| Compound | Symmetry | Case | Theory | Remark | Result |
|---|---|---|---|---|---|
| TaNb2Si6 | C222, No. 21 | - | DFT-LDA | - | average DOS within approximately ±0.4 eV of the Fermi level 0.314 states/eV per atom |
| TiV2MoN4 | P3m1, No. 156 | neutral Va(N) (next to 3 Mo and 3 V), 32-atom cell | r2SCAN meta-GGA | - | average DOS within approximately ±0.4 eV of the Fermi level 0.499 states/eV per atom |
| Np4SO3 | Pm-3m, No. 221 | Se(S), 1 in 4 | r2SCAN meta-GGA | doubtful | average DOS within approximately ±0.4 eV of the Fermi level 1.238 states/eV per atom; spin polarisation near the Fermi level 55.86 % |
| D024 TiPt3 | P63/mmc | - | r²SCAN+SOC | - | average DOS within approximately ±0.4 eV of the Fermi level 0.498 states/eV per atom |
| Ag2In5 | I4/mmm, No. 139 | Al(In) (site 2 of 3), 1 in 25 | r2SCAN meta-GGA | - | average DOS within approximately ±0.4 eV of the Fermi level 0.379 states/eV per atom |
| 2H-niobium diselenide | - | Ta(Nb), 1 in 8 | HSE06+D3(BJ) | - | average DOS within approximately ±0.4 eV of the Fermi level 0.493 states/eV per atom |
| BaIrP | P213 | - | DFT (PBEsol) | - | average DOS within approximately ±0.4 eV of the Fermi level 0.306 states/eV per atom |
| Nb4V2CN5 | P3m1, No. 156 | - | SOGGA | - | average DOS within approximately ±0.4 eV of the Fermi level 0.364 states/eV per atom |
| ordered LaAs0.5Sb0.5 | P6_3/mmc, No. 194 | neutral v(Sb), 32-atom cell | r²SCAN+D3(BJ)-ATM | - | average DOS within approximately ±0.4 eV of the Fermi level 0.370 states/eV per atom |
| NiSbS (nickel antimony sulfide) | P2_13, No. 198 | Ge(Sb), 1 in 8 | r2SCAN meta-GGA | - | average DOS within approximately ±0.4 eV of the Fermi level 0.451 states/eV per atom |
| Sr2Rh4CuSb3 | P-4m2, No. 115 | neutral H(i), 30-atom cell | HSE06 hybrid DFT | - | average DOS within approximately ±0.4 eV of the Fermi level 0.478 states/eV per atom |
| Pd2AuSnSb | P3m1, No. 156 | Ga(Sn), 1 in 6 | HSE12s | - | average DOS within approximately ±0.4 eV of the Fermi level 0.283 states/eV per atom |
| Mg15Sb | P-6m2, No. 187 | neutral v(Mg) (site 2 of 5), 48-atom cell | r2SCAN meta-GGA | - | average DOS within approximately ±0.4 eV of the Fermi level 0.376 states/eV per atom |
| MoW2O8 | Amm2 | V substituting for W (7-fold site), 1 in 6 | r2SCAN meta-GGA | - | average DOS within approximately ±0.4 eV of the Fermi level 0.224 states/eV per atom |
| Sc6RuTe2 | P-62m, No. 189 | - | LDA (VWN) | - | average DOS within approximately ±0.4 eV of the Fermi level 1.020 states/eV per atom |
| Al8Ge | I4/mmm, No. 139 | - | SCAN+rVV10 | doubtful | average DOS within approximately ±0.4 eV of the Fermi level 0.425 states/eV per atom |
| WPd2Ag | P4/mmm, No. 123 | Au(Ag), 25% Au | r²SCAN+SOC | - | average DOS within approximately ±0.4 eV of the Fermi level 0.533 states/eV per atom |
| KNi2Sb2P2 | Immm, No. 71 | - | revTPSS | - | average DOS within approximately ±0.4 eV of the Fermi level 0.434 states/eV per atom |
| SrRu2P2 | I4/mmm, No. 139 | neutral Ru(P), 25-atom cell | r²SCAN-L | - | average DOS within approximately ±0.4 eV of the Fermi level 0.635 states/eV per atom |
| Nb2Ru3Al | P4/mmm, No. 123 | neutral Nb(Ru) (8-fold site), 24-atom cell | HSE06 hybrid DFT | - | average DOS within approximately ±0.4 eV of the Fermi level 0.261 states/eV per atom |
| A15 Cr3Pt | - | Mn(Pt), 1 in 8 | vdW-DF2 | - | average DOS within approximately ±0.4 eV of the Fermi level 1.367 states/eV per atom |
| Hf6FeAs2 | P-62m, No. 189 | - | r2SCAN meta-GGA | - | average DOS within approximately ±0.4 eV of the Fermi level 0.746 states/eV per atom; Voigt–Reuss–Hill shear modulus 82.75 GPa; VRH-averaged elastic modulus E 208.5 GPa; elastic constant C11 243.4 GPa; elastic constant C12 105.0 GPa; elastic constant C44 104.1 GPa |
| TaMoRh3Co3 | P-6m2, No. 187 | neutral H(i), 24-atom cell | r2SCAN meta-GGA | doubtful: the result may have an error that comes from the set-up or the analysis | average DOS within approximately ±0.4 eV of the Fermi level 0.621 states/eV per atom |
| AgAu3Sn | C2/c, No. 15 | neutral Au(Sn), 30-atom cell | DFT-LDA | - | average DOS within approximately ±0.4 eV of the Fermi level 0.295 states/eV per atom |